Within DFT-PBEsol, a Ta_{Ga} center in ZB GaAs (q = +2) (remark: from a small supercell, whose images affect the defect strongly) is found to have a distance between Ta and its 4 nearest As neighbours of 2.48 Å and a stretching force constant between tantalum and each of its 4 nearest arsenic atoms of 10.0 eV/Å².